Computed values

Formula & Symmetry & Method & Calculated band gap [eV] \\
\hline
SrO₄Cl₂ & Ccce & HSE06+D3 & 4.37 \\